DFT results

DFT-r2SCAN run on LaRhTe (space group P6₃/mmc) finished: mass per unit volume = 8.31 g cm⁻³, formation energy ΔEcp relative to the most competing phases = 16 meV atom⁻¹, cohesive energy (E_coh) = 5.16 eV atom⁻¹, DOS at the Fermi level = 0.27 per eV per atom
r2SCAN+U run on Mn₂V₄O₁₃ (space group P-1) finished: calculated band-gap energy = 1.6 eV